{"compound": "a 4-atom Bi cluster on Pt(111)", "system": "lowest form found, unreacted with the surface", "method": "r2SCAN+rVV10", "remark": "this method missed its lab check; a larger cell may hold a lower, longer shape; the program warned about an electronic state", "adatom detachment energy (one atom, final state an isolated adatom) [eV]": -0.38}
{"compound": "cluster of 4 Zn atoms on Si(111) with each top Si atom bonded to one CH3", "system": "lowest-energy isomer identified, without surface reaction", "method": "DFT (PBEsol)", "remark": "the same calculation in r2SCAN+rVV10 missed its lab check; may include a change of the surface itself", "adatom detachment energy (one atom, final state an isolated adatom) [eV]": 0.88}
{"compound": "supported Ni_3 cluster on the θ-TaN(0001) surface with a complete NH layer in the next N positions", "system": "lowest-energy isomer identified, without surface reaction", "method": "RPBE", "remark": "the same calculation in r2SCAN+rVV10 missed its lab check; a much lower form counts as reacted only by a slightly stretched bond; rests on an intact structure that is metastable against reacting with the surface; an idealized termination", "adatom detachment energy (one atom, final state an isolated adatom) [eV]": 1.78}
{"compound": "gold cluster (n = 5) on a bare RuAl(110) substrate", "system": "lowest-energy isomer identified, without surface reaction", "method": "DFT (PBEsol)", "remark": "the same calculation in r2SCAN+rVV10 missed its lab check; a larger cell may hold a lower, longer shape", "adatom detachment energy (one atom, final state an isolated adatom) [eV]": 0.29}
{"compound": "Rh_6 cluster on α-cristobalite SiO2(101) with 4.9 single silanols per nm²", "system": "lowest-energy isomer identified, without surface reaction", "method": "r2SCAN+rVV10", "remark": "this method missed its lab check; may include a change of the surface itself; the intact adatom is only metastable; rests on an intact structure that is metastable against reacting with the surface", "adatom detachment energy (one atom, final state an isolated adatom) [eV]": 2.94}
{"compound": "Nb_4 on hydroxylated m-HfO2(-111) (2.3 terminal and 2.3 bridging OH groups per nm²)", "system": "lowest-energy isomer identified, without surface reaction", "method": "r2SCAN+rVV10", "remark": "this method missed its lab check; may include a change of the surface itself; rests on an intact structure that is metastable against reacting with the surface", "adatom detachment energy (one atom, final state an isolated adatom) [eV]": 2.74}
{"compound": "3-atom bismuth cluster supported on β-Si3N4(10-10) bearing 4.5 NH2 and 4.5 NH per square nanometre", "system": "lowest-energy isomer identified, without surface reaction", "method": "DFT (PBEsol)", "remark": "the same calculation in r2SCAN+rVV10 missed its lab check; may include a change of the surface itself", "adatom detachment energy (one atom, final state an isolated adatom) [eV]": 2.63}